DFT (PBEsol) gives Au3TeSe3Br in R3m (on the lattice of Ag3TeSe3Br) a density of states within about 0.2 eV of the Fermi level of 0.075 states/eV per atom.